DFT results

## (H$_3$O)$_2$GeF$_6$·2H$_2$O (P2$_1$/c, No. 14)
r2SCAN+rVV10 results
V/N: 8.9 Å3/atom

## RbTlIn$_2$I$_6$ (R3, No. 146)
r2SCAN+rVV10 results
convex hull distance ΔE$_{hull}$: 54 meV per atom
E$_{coh}$: 2.52 eV per atom
density: 4.93 g/cc
spin-orbit-corrected formation energy per atom: -0.778 eV per atom

## C$_{20}$H$_{18}$I$_2$N$_2$O$_6$Pd (P$\bar{1}$, No. 2)
r2SCAN+rVV10 results
energy separation between the two highest valence bands: 0.20 eV

## RaSi6N8 (Imm2)
r²SCAN results
ΔH$_f$: -1.30 eV per atom

## K$_5$AgBi$_2$ (R$\bar{3}$m, No. 166)
r2SCAN+rVV10 results
in-plane electron effective mass m*$_{ab}$: 0.18 m_0
electron effective mass along c: 0.14 m_0

## EuAgSb (P63/mmc)
r2SCAN+rVV10 results
density of states at the Fermi energy: 0.16 per eV per atom

## YIrGa$_3$ (P2$_1$/m, No. 11)
r²SCAN results
width of the hyperbolic region: 0.00 eV
mean imaginary part of the interband dielectric function from 800 to 2500 nm: 34

## K5BrO6 (C2/m)
HSE results
computed lowest direct bandgap: 2.56 eV
computed band gap in the presence of spin-orbit coupling: 2.50 eV

## CsCeTeSe (P$\bar{3}$m1, No. 164)
r2SCAN+rVV10 results
V/N: 38.2 Å3/atom

## Han purple (I4/mmm, No. 139)
r²SCAN results
hole effective mass in the ab plane: 14 m_0

## SrIn$_6$Sn$_4$ (P$\bar{6}$m2, No. 187)
r²SCAN results
free-carrier plasma energy without interband screening: 4.55 eV
lowest principal unscreened plasma frequency: 4.35 eV
energy of the lowest-lying plasmon: 11.69 eV
plasmonic FOM (−Re ε/Im ε) at 633 nm: 0.81
α$_s$ (opaque sample): 25 %
luminous transmittance of a 10 nm thick film: 14 %

## RbNdSeS (R3m)
r2SCAN+rVV10 results
ΔH$_f$: -2.07 eV per atom

## Y2ThUAs4 (P2/m)
r2SCAN+rVV10 results
Y–As nearest-neighbor distance: 2.90 Å
U–As nearest-neighbor distance: 2.95 Å
Th–As nearest-neighbor distance: 2.97 Å

## Ca$_2$Ni$_3$Zn$_2$ (C2/m, No. 12)
r²SCAN results
Bader partial charge averaged over Ca sites: 1.30 e
Bader partial charge averaged over Ni sites: -0.68 e
Bader partial charge averaged over Zn sites: -0.28 e

## Zr$_3$Cu (Cmcm, No. 63)
r²SCAN results
Zr 4d contribution to N(E$_F$) in states per eV per Zr atom: 1.15
Cu 3d contribution to N(E$_F$) in states per eV per Cu atom: 0.12

## YSc$_2$Zn$_3$ (P4/mmm, No. 123)
r²SCAN results
Sc–Zn nearest-neighbor distance: 2.88 Å
Y–Zn nearest-neighbor distance: 3.08 Å

## W$_2$CoRh (I4/mmm, No. 139)
r²SCAN results
EFG V$_{zz}$ (W): 5.41 ×10²¹ V/m²
EFG asymmetry parameter η at the W site: 0.00
EFG V$_{zz}$ (Co): 0.42 ×10²¹ V/m²
EFG asymmetry parameter η at the Co site: 0.00
magnitude of e²qQ/h at the Co site: 4.24 MHz
frequency of the uppermost Co NQR line: 0.908 MHz

## Tl2Mn(SeO4)2·6H2O (P21/c)
r2SCAN+U results
EFG V$_{zz}$ (Se): -1.80 ×10²¹ V/m²
EFG asymmetry parameter η at the Se site: 0.48

## LaCo$_2$Al$_{10}$ (Cmcm, No. 63)
r²SCAN results
spectral position of the reflectivity minimum: 490 nm
reflectivity at the dip wavelength: 59 %

## FeNi$_4$Pt (C2/m, No. 12)
r²SCAN results
iron site moment: 3.20 μ_B
platinum site moment: 0.38 μ_B

## La$_2$Pd$_3$Ge (Fmmm, No. 69)
r²SCAN results
ratio of absorption cross-section to particle volume for a small sphere suspended in water at wavelengths of 400 to 700 nm: 19 μm²/μm³
ratio of absorption cross-section to particle volume for a small sphere suspended in water at wavelengths of 700 to 1350 nm: 6.3 μm²/μm³

## K4CuSi2O7 (P-1)
r²SCAN results
V/N: 16.7 Å3/atom

## RbCd$_4$As$_3$ (R$\bar{3}$m, No. 166)
r2SCAN+rVV10 results
modulus of rigidity (G): 21.8 GPa
modulus of elasticity: 55.6 GPa
Poisson's ratio: 0.28
density: 5.91 g/cc
bulk modulus: 40.4 GPa
universal anisotropy factor A$_U$: 0.38

## Sn$_5$Se$_4$ (P2$_1$/c, No. 14)
HSE results
computed lowest direct bandgap: 0.77 eV
computed band gap in the presence of spin-orbit coupling: 0.35 eV
computed minimum vertical band gap in the presence of SOC: 0.76 eV